Calculated properties

Si-Si scission by H3PO4(aq) (Si model cluster: Si(OH)3-SiH3), 3 further explicit waters, etchant at 1 mol/L, associative path by PBE0-D3(BJ)/SMD//B3LYP-D4 (remark: this method missed its lab check; in ωB97M-V/SMD it lies below a neighboring minimum, so is no barrier from that side; the vibrations don't confirm a saddle) -> G_rel of the 1st TS (forming Si–O bond, 25 °C, zero at separated reactants) 51.1 kJ/mol
pristine Ir(111), O atom (bonded to H and C, and to Ir of the surface) of intact adsorbed EtOH, coverage 0.98 per nm² by PBEsol ΔSCF on r²SCAN+rVV10 geometries (remark: not checked against measurements) -> core-level O 1s binding-energy shift (relative to O bonded to H and C in gaseous EtOH, after adding the adsorbate-free surface's work function) -0.53 eV